Calculated properties

1. isolated Ne⁰–La⁰ atom pair, minimum-energy electronic state among those found: scalar-relativistic r2SCAN E(HOMO) at a distance of 0.2 Å -2.59 eV, E(HOMO) at a distance of 0.25 Å -2.28 eV, E(HOMO) at a distance of 0.3 Å -2.23 eV, E(HOMO) at a distance of 0.35 Å -2.24 eV, E(HOMO) at a distance of 0.4 Å -2.33 eV, E(HOMO) at a distance of 0.45 Å -3.05 eV
2. isolated In⁰–Pb⁰ atom pair, minimum-energy electronic state among those found: scalar-relativistic r2SCAN E(HOMO) at a distance of 0.4 Å -3.99 eV, E(HOMO) at a distance of 0.45 Å -2.86 eV, E(HOMO) at a distance of 0.5 Å -2.84 eV, E(HOMO) at a distance of 0.6 Å -3.05 eV, E(HOMO) at a distance of 0.7 Å -2.52 eV, E(HOMO) at a distance of 0.8 Å -1.58 eV
3. isolated Mo⁰–W⁰ atom pair, minimum-energy electronic state among those found: scalar-relativistic r2SCAN E(HOMO) at a distance of 0.35 Å -5.48 eV, E(HOMO) at a distance of 0.4 Å -2.15 eV, E(HOMO) at a distance of 0.45 Å -2.82 eV, E(HOMO) at a distance of 0.5 Å -2.83 eV, E(HOMO) at a distance of 0.6 Å -2.69 eV, E(HOMO) at a distance of 0.7 Å -2.75 eV
4. isolated Ag⁰–Pb⁰ atom pair, minimum-energy electronic state among those found: scalar-relativistic r2SCAN E(HOMO) at a distance of 1.5 Å -4.93 eV, E(HOMO) at a distance of 1.6 Å -4.75 eV, E(HOMO) at a distance of 1.8 Å -4.34 eV, E(HOMO) at a distance of 2 Å -4.20 eV, E(HOMO) at a distance of 2.2 Å -4.13 eV, E(HOMO) at a distance of 2.4 Å -4.10 eV